According to RPBE on rescaled r2SCAN geometries, (111) cleavage through a layer of substitutional Os on Rh sites in cubic Rh (space group Fm-3m) (Os coverage 4.0 atoms nm⁻² or 1 per 4 primitive 1×1 cells, no net cell charge, cleavage through a 2.19 Å interlayer gap) (remark: not checked against measurements; may be of another magnetic state) has a change in the work of rigid separation from the pure host value, per osmium atom of 0.51 eV, a rigid-block cohesive strength estimated at the separation of maximum traction in r2SCAN of 32.5 GPa and a relative change in maximum cleavage stress with respect to the pristine crystal, estimated at the separation where the r²SCAN traction peaks of 8.9 %.